DFT results

the reaction Ru(Me-amd)2(CO)2* → Ru(CH3NC(CH3)NCH2)(Me-amd)(CO)2* + H* on Ru(10-15), Me-amd: N,N'-dimethylacetamidinate by RPBE//rev-vdW-DF2 (remark: DFT didn't follow the whole path) → activation barrier from the adsorbed reactant 0.93 eV, energy of the transition state relative to the gas-phase reactant -0.96 eV